[r2SCAN+rVV10] As₄La₂YZr (P2/m): R(450 nm) = 37 %, R(550 nm) = 39 %, R(633 nm) = 38 %, R(650 nm) = 38 %
[r²SCAN] LaFeSn2 (P-1): second-order elastic constant C11 = 120 GPa, second-order elastic constant C12 = 38.2 GPa, second-order elastic constant C13 = 58.6 GPa, second-order elastic constant C22 = 96.1 GPa, second-order elastic constant C23 = 56.7 GPa, second-order elastic constant C33 = 88.1 GPa
[r²SCAN] Ag₇F₁₂Zn (R3̄): average QTAIM charge of Ag = 0.99 e, average QTAIM charge of Zn = 1.48 e, average QTAIM charge of F = -0.70 e
[r2SCAN+rVV10] Ta₂Te₆V (C2/m): normalized volume derivative of the magnetic moment, (V/M)(dM/dV) = 0.40, bulk modulus = 27.7 GPa
[r²SCAN] CSSc₂ (R3̄m): plasma frequency ω_p = 0.69 eV, root-mean-square Fermi velocity = 3.19 ×10⁵ m/s, ρ_0 × λ = 337 ×10⁻¹⁶ Ω m², minimum plasma energy ħω_p = 0.65 eV, largest intraband plasma frequency = 0.72 eV, resistivity–mean free path product along the best axis = 321 ×10⁻¹⁶ Ω m²
[HSE] BaCl₂EuF₂ (P4mm): calculated lowest direct bandgap = 3.22 eV
[r2SCAN+rVV10] AsBi₂S₂ (C2/m): effective mass of holes at 9° to the bc-plane normal = 0.18 m₀, hole effective mass at 9° from the c axis = 0.38 m₀, b-axis hole mass m_h,b = 0.56 m₀
[r2SCAN+U] FeMgO₄Ti (P4₁): m_e* = 1.70 m₀
[r2SCAN+rVV10] IrI3 (R-3): V_zz(I) = -67.5 ×10²¹ V/m², η of the EFG at I = 0.32, size of the I NMR quadrupolar coupling C_Q = 1122 MHz, highest zero-field quadrupole resonance frequency of the I nuclei = 330 MHz
[r2SCAN+U+rVV10] Cl₂CsIMn (R3̄m): hull distance = 53 meV per atom, calculated density = 3.84 g/cm³, energy of formation including the spin-orbit interaction = -1.682 eV atom⁻¹
[HSE] C₉H₁₂INO₃ (P2₁): calculated lowest direct bandgap = 4.74 eV, calculated electronic band gap E_g with SOC included = 4.62 eV, calculated SOC-corrected minimum direct gap = 4.66 eV
[r2SCAN+rVV10] MFM-300(V(IV)) (C₁₆H₆O₁₀V₂): c-axis hole mass m_h,c = 0.69 m₀